Within DD-PBE0 on r²SCAN geometries, an added Cu atom in a-Nb₂O₅ (defect charge +2, ensemble average over cells) (remark: not checked against measurements; a learned potential made the glass) is found to have a diffusion barrier for 10 Å of travel starting at the global-minimum site of 1.21 eV. Within r²SCAN+rVV10 on r²SCAN geometries, an added Li atom in a-Zn₂SiO₄ (defect charge +1, ensemble average over cells) (remark: not checked against measurements; a learned potential made the glass; a lower path may be missing) is found to have a diffusion barrier for 10 Å of travel starting at the global-minimum site of 1.12 eV. an added K atom in a-MgSiO₃ (defect charge +1, ensemble average over cells) was studied in r²SCAN+rVV10 on r²SCAN geometries (remark: not checked against measurements; a learned potential made the glass; a lower path may be missing), where its diffusion barrier for 10 Å of travel starting at the global-minimum site equals 2.91 eV. Within HSE06 on r²SCAN geometries, an extra lanthanum atom in amorphous SiO₂ with an OH content of one group per six Si atoms (defect charge +1, ensemble average over cells) (remark: not checked against measurements; the glass is a bond-switching model; a saddle is unconfirmed; a lower path may be missing) is found to have a diffusion barrier for 10 Å of travel starting at the global-minimum site of 5.23 eV. an added Sr atom in a-SiO₂ (defect charge +2, ensemble average over cells) was studied in DFT (r2SCAN) (remark: not checked against measurements; a learned potential made the glass), where its diffusion barrier for 10 Å of travel starting at the global-minimum site equals 1.17 eV. Within DD-PBE0 on r²SCAN geometries, an interstitial Ni atom in OSG (SiCOH) with two methyl groups per three Si atoms (defect charge +1, ensemble average over cells) (remark: not checked against measurements; the glass is a bond-switching model) is found to have a diffusion barrier for 10 Å of travel starting at the global-minimum site of 0.98 eV. an added Rh atom in a-Si₃N₄ (defect charge +1, ensemble average over cells) was studied in r²SCAN+rVV10 on r²SCAN geometries (remark: not checked against measurements; a learned potential made the glass; the guest binds to a flaw of the glass in some cells; a lower path may be missing), where its diffusion barrier for 10 Å of travel starting at the global-minimum site equals 3.78 eV. Within DD-PBE0 on r²SCAN geometries, an added Al atom in a-MgAl₂O₄ (defect charge 0, ensemble average over cells) (remark: not checked against measurements; a learned potential made the glass; charge or spin leaves the guest in some cells; an electronic state is unsure) is found to have a diffusion barrier for 10 Å of travel starting at the global-minimum site of 2.54 eV. Within PBEsol on r²SCAN geometries, an extra Mo atom in OSG (SiCOH) with a CH3:Si ratio of 1:3 (defect charge +1, ensemble average over cells) (remark: not checked against measurements; the glass is a bond-switching model) is found to have a diffusion barrier for 10 Å of travel starting at the global-minimum site of 0.74 eV. an extra Mo atom in amorphous SiO2 (charge +1, mean over cells) was studied in r²SCAN+rVV10 on r²SCAN geometries (remark: the same calculation in r2SCAN missed its lab check; a learned potential made the glass), where its diffusion barrier for 10 Å of travel starting at the global-minimum site equals 1.17 eV. Within HSE06 on r²SCAN geometries, K_i in a-SiN:H ([H] = 20 at.%) (defect charge 0, ensemble average over cells) (remark: not checked against measurements; the glass is a bond-switching model; charge or spin leaves the guest in some cells; a lower path may be missing; the guest binds to a flaw of the glass in some cells) is found to have a diffusion barrier for 10 Å of travel starting at the global-minimum site of 2.12 eV. Within DFT (r2SCAN), one excess Mo atom in hydrogenated a-SiCN at 39 at.% H (defect charge 0, ensemble average over cells) (remark: not checked against measurements; the glass is a bond-switching model; an electronic state is unsure; a saddle is unconfirmed; a lower path may be missing; charge or spin leaves the guest in some cells) is found to have a diffusion barrier for 10 Å of travel starting at the global-minimum site of 4.98 eV.